Calculated properties

Within PET-OMat-S (machine-learned potential), Hf2MoIn (P4/mmm) (pressurized to 2 GPa) is found to have a volume of 20 Å³ per atom.